At the PBEsol level, Ga substituting for Al (next to 1 As and 3 Sb) in Al4PAsSb2 (P3m1) (1 in 36) shows a substitutional energy of 0.1 eV.
According to r2SCAN, Ag substituting for Zn in Ir3Zn (I4/mmm) (1 in 8) has a substitutional energy of 1.9 eV.
According to HSE06, Cu_Pb (site 2 of 3) in Pb6STe5 (P-3m1, #164) (1 out of 24) (remark: doubtful: it includes the strain energy of another functional's geometry) has a substitutional energy of 1.5 eV.
At the PBEsol level, Ag_Cu in CuIr4 (I4/m, #87) (1 out of 8) shows a substitutional energy of 1.1 eV.
At the HSE06 level, Sc_V in VMoSe2Te2 (P3m1, #156) (1 out of 4) (remark: doubtful: it includes the strain energy of another functional's geometry) shows a substitutional energy of -0.9 eV.
According to MACE-MPA-0+D3(BJ) (machine-learned potential), Bi_Sb (site 3 of 3) in Al4In2As3Sb3 (P3m1, #156) (1 out of 12) has a substitutional energy of 0.5 eV.
According to SevenNet-l3i5 (machine-learned potential), Pb substituting for Ti in HfTi4N4 (I4/m) (1 in 16) has a substitutional energy of 6.1 eV.
At the PET-OMAD-S (machine-learned potential) level, Ga substituting for Ge (site 1 of 3) in Sn3Ge3Si10 (Cm) (1 in 6) shows a substitutional energy of 0.2 eV.
According to HSE06, Ru_Ge in Bi2Ge3O9 (P63/m, #176) (1 out of 6) (remark: doubtful: it includes the strain energy of another functional's geometry) has a substitutional energy of 3.5 eV.
At the r2SCAN level, Y substituting for Hf (site 2 of 2) in Hf4GaGeC2 (P-6m2) (1 in 16) shows a substitutional energy of 0.6 eV.
According to r2SCAN, Ga_B (site 4 of 4) in Nb3TiB4 (Pmm2, #25) (1 out of 16) has a substitutional energy of 2.2 eV.
According to PBEsol, Ru substituting for Ir in IrAl6Si2 (P31m) (1 in 6) has a substitutional energy of 0.8 eV.